Simulation summary

1. V2ZrO6 (Cm), moments aligned in the same direction: r²SCAN-L largest spin moment on one atom 1.144 μB
2. Bi2CF2 (P-3m1): DFT (PBEsol) (remark: without LO-TO splitting) top optical phonon 371 cm-1
3. AlN (Fm-3m), -3% uniaxial strain along [110], other dimensions held: MEAM (force field) energy relative to the unstrained cell 15.67 meV/atom, uniaxial stress, positive in tension -20.42 GPa
4. LiC2N3 (Cmcm): DFT-LDA hole mass (harmonic mean over directions) 1.984 m_e
5. Ti4Zr2NbTaAs4 (Amm2): DFT (r2SCAN) density 7.756 g/cm³, mean distance to the nearest neighbour 2.684 Å, lattice constant a 5.308 Å, lattice constant b 5.303 Å, lattice constant c 14.41 Å, mean distance from the Ta site to its 5 nearest neighbours 2.731 Å
6. MgZrN2 (P3m1): DD-RSH-CAM calculated band gap 3.65 eV
7. AlCdZr2 (P4/mmm): DFT (PBEsol) elastic constant C13 82.64 GPa, elastic constant C33 137.7 GPa, elastic constant C44 80.97 GPa, Poisson's ratio (Hill average) 0.310, longitudinal speed of sound in a polycrystal 4.876 km/s, transverse speed of sound in a polycrystal 2.556 km/s
8. PtSnHfS6 (P3m1): HSE06+D3(BJ) calculated smallest direct gap 2.260 eV
9. La2Cs2TeSe3 (P3m1), +1% isotropic strain within the (11-20) plane: SevenNet-0+D3(BJ) (machine-learned potential) energy relative to the unstrained cell 1.096 meV/atom, mean in-plane stress, positive in tension 0.465 GPa
10. AuAgRb8Br6 (Immm): DFT (r2SCAN) energy of formation -1.56 eV/atom
11. ordered CaAl1.5Ga2.5 (Amm2), (010) in-plane biaxial strain of +3%, no out-of-plane cell relaxation: BLYP density of states within about 0.2 eV of the Fermi level 0.237 states/eV per atom
12. BeCuGaSe3 (Cm), Cm order with 57% unlike pairs: DFT (PBEsol) (remark: doubtful: it relaxed to a cell whose proportions differ from the given one's by over 8%) energy relative to the Cm order with 71% unlike pairs 30.82 meV/atom
13. TlHgCuTe3 (Cm): DFT (r2SCAN) energy of formation -0.18 eV/atom
14. HgAgRbSe2 (I-4m2): hybrid DFT (HSE06) volume 28.3 Å³/atom
15. Ge6S3Se2Te (Cm), -2.4% isotropic strain within the (001) plane: DFT (PBEsol) lattice constant a 12.52 Å, lattice constant b 3.796 Å, lattice constant c 11.28 Å, density 5.390 g/cm³, mean distance to the nearest neighbour 2.533 Å, shortest distance from S to its first shell of neighbours 2.404 Å
16. scheelite-type ScVO4 (I41/a), -1% biaxial strain in the (001) plane: hybrid DFT (HSE06) strain normal to the (001) plane 1.003 %